Simulation summary

compound	space group	system	method	remark	result
gas-phase reaction Ta(iBu)Cl4 → TaHCl4 + Me2C=CH2	-	-	PBE0-D3(BJ)	-	transition-state imaginary wavenumber (magnitude) 305 cm^-1; C-H distance of the breaking bond at the TS 1.758 Å; Ta-C distance of the breaking bond at the TS 2.385 Å; r‡(Ta···H), forming 1.793 Å
an O vacancy near the interface of nitrided SiO2 on the polar faces of 4H-SiC	-	5.5 Å into the amorphous SiO2 from interface 1, the Si face, (0001), of 4H-SiC against nitrided SiO2, at a site bonded to 2 Si	HSE06	one site in one model; one charge is only metastable; not converged with the cell's size; this method missed its lab check; includes rebonding	ΔQ = (Σ m_i ΔR_i²)^½ between charge states +1 and 0 17.1 amu^½ Å
amorphous ternary oxide containing indium and gallium in a mole ratio of 2 to 1	-	In atom (bonded to 6 O; 3.55 Å from the defect) at an O vacancy (charge 0; the missing O was bonded to 2 In and 1 Ga; nearest metals In at 1.5 Å, In at 1.8 Å, Ga at 1.9 Å, Ga at 3.5 Å and In at 3.6 Å)	r²SCAN	such values missed their lab check, which had only other elements; a learned potential made the glass	indium-115 quadrupolar coupling C_Q -188 MHz; asymmetry parameter of the nuclear quadrupole interaction 0.78
Bi2Ge3Te6	R3m	r2SCAN-optimized geometry	PBEsol	without dispersion, so weakly bound layers or chains may lie too far apart; it has a gap, or nearly one, in some functional, so may be no metal	a-axis ρ₀λ figure of merit in the constant-mean-free-path approximation 117 ×10⁻¹⁶ Ω m²; ρλ along the c axis at constant λ 187 ×10⁻¹⁶ Ω m²; ρλ (constant λ, from direction-averaged σ) 134 ×10⁻¹⁶ Ω m²
amorphous SiO2 with 4.1 OH per nm²	-	reaction O-H* + MoCl5 → O-MoCl4* + HCl at a full inhibitor layer of pivalic acid (bound by tBuCOOH + OH* → C5H9O2* + H2O; 2.8 per nm²), less one molecule per cell,, 1.45 nm² cell, gas at 10 Pa	transition-state theory on r²SCAN+rVV10	not checked against measurements; one patch of a glass that a learned potential made; the slab has a lower form; with estimated vibrations	log10 k in s⁻¹ for the product desorption step at 400 °C 12.6; decadic logarithm of the reaction probability per incident molecule at 400 °C -4.8
Cu2O(100) slab with 5.6 bridge-bonded OH per nm² (native Cu oxide model)	-	reaction O-H* + Ru(tmm)(CO)3 → O-Ru(CO)3(tmm·H)* (Ru(tmm)(CO)3 = tricarbonyl(trimethylenemethane)ruthenium) at a full inhibitor layer of 3-hexyne (bound by hexyne + H* → C6H11*; 2.8 per nm²), 1.43 nm² supercell, gas pressure 10 Pa	transition-state theory on rev-vdW-DF2//r²SCAN+rVV10	not checked against measurements; the product can fall back, so it assumes a further step that takes 1 s; with estimated vibrations	log10(r_net / s⁻¹) per site at 150 °C, competing reactions neglected -36.3; log10(r_net / s⁻¹) per site at 250 °C, competing reactions neglected -32.0; log10(r_net / s⁻¹) per site at 350 °C, competing reactions neglected -29.1
tBuCOOH adsorbed on Si0.5Ge0.5(100)-(2×1), with one H on each dimer atom	-	coverage 0.82 per nm², intact	r²SCAN+rVV10	not checked against measurements; one random arrangement of the alloy; at best metastable, as a reacted form is lower in r2SCAN+rVV10	adsorption energy (negative if bound) -0.41 eV
reaction CH3CF2(g) + e⁻ → CF2⁻(g) + CH3⁺(g) + e⁻	-	parent molecule: 1,1-difluoroethyl radical	r²SCAN-D4//ωB97X-D3(BJ)	not checked against measurements	reaction threshold energy from thermochemistry at 0 K 12.43 eV
isolated slab with 6 metal-atom layers built from bulk non-polar Pbcn ZrO2 in the (001) orientation	-	planes indexed using lattice constants 5.0, 5.6, 5.2 Å, after adsorption of 2 H2O on each face of the 28 Å² cell	PBEsol on r²SCAN+rVV10 geometries	not checked against measurements; the Pbcn crystal isn't quite a minimum; it may have no barrier to the lower form; sensitive to the arrangement of H; only metastable	abs. face-to-face vacuum-level offset 0.00 eV
a-Si3N4 surface bearing 4.3 NH2 groups and 4.3 NH groups per nm²	-	reaction N-H* + MoO2Cl2 → N-MoO2Cl* + HCl at a full inhibitor layer of 1,2,4-triazole (bound by triazole + NH2* → C2H2N3* + NH3; 3.4 per nm²), supercell area of 1.16 nm²	ωB97M-V//r²SCAN+rVV10	not checked against measurements; its edge-sharing tetrahedra may be unusually reactive; one patch of a glass that a learned potential made; the slab has a lower form	apparent barrier (transition state vs. separated reactants) 0.50 eV; activation energy E_a referenced to the adsorbed state 1.81 eV
silicon	-	Hf_i, charge +2, spin 1, about C3v symmetry, nucleus: Si with 4 Si at 2.33 to 2.52 Å and 1 Hf at 2.52 Å, 2.52 Å from the atom with the most spin, mean of 3 alike	PBEsol on HSE06 geometries	the ground state is unsure; the isotropic part lacks core polarization	²⁹Si Fermi contact term -20.7 MHz; A_dip(²⁹Si) (A∥ = A_iso + 2A_dip) -0.41 MHz
amorphous MoO3 with 4.1 OH per nm² (a model of molybdenum's native oxide)	-	reaction HfCl4 → HfCl3* + Cl*, 1.46 nm² cell	ωB97M-V//r²SCAN+rVV10	not checked against measurements; one patch of a glass that a learned potential made	ΔE, separated reactants → adsorbed products -0.94 eV